| Crystal | Symmetry | Case | Method | Remark | Result |
|---|---|---|---|---|---|
| ruthenium monosilicide (RuSi) | Pm-3m, No. 221 | (110) biaxial tension, equal in-plane strains, zero out-of-plane normal stress | DFT-r2SCAN | not checked against measurements; run without spin, though a magnetic state lies lower at the highest stress; in r2SCAN an instability sets in before the peak | ideal biaxial tensile strength σid (first peak in true stress) 25.5 GPa; engineering strain at the ideal biaxial strength 12 %; theoretical strength as a fraction of the biaxial elastic modulus 0.060 |
| boron arsenide (BAs) | F-43m, No. 216 | (111) biaxial tension, equal in-plane strains, zero out-of-plane normal stress | DFT-PBEsol | not checked against measurements | ideal biaxial tensile strength σid (first peak in true stress) 28.0 GPa; engineering strain at the ideal biaxial strength 20 % |
| cobalt (Co) | P63/mmc, No. 194 | (0001) biaxial tension, equal in-plane strains, zero out-of-plane normal stress | RPBE | not checked against measurements | ideal biaxial tensile strength σid (first peak in true stress) 21.8 GPa; engineering strain at the ideal biaxial strength 12 % |